r2SCAN+rVV10 gives the Ru/o-Hf0.5Zr0.5O2/Ru stack in short circuit ((111)-oriented Pca2_1 film, (0001)-oriented metal) (6 cation planes thick, ordered alloy, hcp Ru strained to fit the film, abrupt single-domain model, polarization counted from cubic fluorite, with W in place of all the outermost cations and 1 O added for each outermost cation at its top interface, polarized toward the top interface, at the interface that the polarization points toward) (remark: not checked against measurements; the film became distorted at an interface; the film reconstructed here) a density of atomic contacts across the interface between film-side O and electrode-side Ru of 11.0 per nm², a minimum O(film)–Ru(electrode) interatomic distance d_min of 1.91 Å, an average O(film)–Ru(electrode) contact distance of 2.09 Å, a density of atomic contacts across the interface between film-side W and electrode-side Ru of 6.6 per nm², a minimum W(film)–Ru(electrode) interatomic distance d_min of 3.62 Å and an average W(film)–Ru(electrode) contact distance of 3.66 Å.

transition-state theory on optB88-vdW//r2SCAN+rVV10 predicts that MoCl5 adsorbed on a full inhibitor layer of hexanethiol (bound by HexSH + OH* → C6H13S* + H2O; 4.5 per nm²), less one molecule per cell, on a-Al2O3 with a surface OH coverage of 7.2 per nm² (1.11 nm² surface unit cell, gas-phase pressure of 10 Pa) (remark: not checked against measurements; one patch of a glass that a learned potential made; the slab has a lower form; with estimated vibrations) has a log10 of the equilibrium site occupancy (fraction of sites) by the intact molecule at 400 °C, neglecting reactions of -5.7.

r2SCAN+rVV10 gives wurtzite-structure ZnO with 25% of its cation sites occupied by Ca ((0001) film, -1% biaxial strain, one Zn36Ca12O48 SQS) an effective coordination of Zn atoms of 4.0, an average bond length lav of Zn of 1.973 Å, an effective coordination of Ca atoms of 4.1, an average bond length lav of Ca of 2.212 Å, an effective coordination of O atoms of 3.7 and an average bond length lav of O of 2.006 Å.

r2SCAN with spin–orbit coupling predicts that Cu4 In1 Sc1 (F-43m) (crystal structure from r2SCAN) has an average Fermi velocity of 4.48 ×10⁵ m/s.

DFT (r2SCAN) predicts that the fcc Rh(111) / 1 atomic plane of bcc W(110) / fcc Rh(111) junction (bottom/middle/top, surface cell ratio 6:5:6, ε_max = 2.6%, in-plane rotation of close-packed rows between adjacent crystals 19° (lower interface), 19° (upper interface), twin-related leads) (remark: an idealized interface; a layer is distorted or partly rebuilt) has an areal Bader charge density of the bottom Rh of -4.5 e/nm², a σ_Bader(W) of 9.0 e/nm² and a Bader charge per area on the upper Rh (positive = electron loss) of -4.5 e/nm².

r2SCAN+rVV10 gives the band of the O-H stretch of hydrogen-bonded OH bonded to Si (one mode per cell) at the reacting site before the step O-H* + Si(nPr)(OMe)3 → O-Si(nPr)(OMe)2* + MeOH on OH-terminated amorphous SiO2 (4.1 OH nm⁻²) (slab model with a cell area of 1.5 nm²) (remark: one small patch, and a learned potential made the glass) a mean bond distance of the stretching bonds of 0.972 Å, a Cartesian interatomic force constant along the bond of 44.5 eV/Å² and a H-bond length d(H···O) of 1.90 Å.

HISS gives an O vacancy with added 2 H near the interface of amorphous Al2O3 on amorphous In3GaZn2O8 (6.7 Å into the amorphous In3GaZn2O8 from interface 2) (remark: one site in one model; the defect moves or rebonds away from this site; a lower structure may be missing; the passivant doesn't stay bonded at the defect; an unsure charge correction; not checked against measurements) an Eb relative to 2 free H atoms (positive if bound), EF at the VBM of a-In3GaZn2O8 of 10.51 eV and an Eb relative to 2 free H atoms (positive if bound), EF at midgap of a-In3GaZn2O8 of 7.32 eV.

DD-PBE0 on HSE06 geometries predicts that a vacancy of Si next to a vacancy of Si in diamond cubic Si (Fd-3m) (charge -1, spin 1/2, about Cs symmetry, nucleus: Si with 4 Si at 2.36 Å, 9.69 Å from the atom with the most spin) (remark: the ground state is unsure; may not be the lowest state of this charge; may be spin-contaminated; not the lowest state that a search found) has an atomic spin population (Voronoi partitioning) of -0.025 electrons.